DFT results

Crystal & System & Method & r(Sn-N) (center to ligand) [Å] & N–Sn–N interatomic angle [degrees] \\
\hline
gaseous Sn(NMe2)3⁺ & singlet, cation of: tris(dimethylamido)tin & ωB97X-D3(BJ) & 1.934 & 120 \\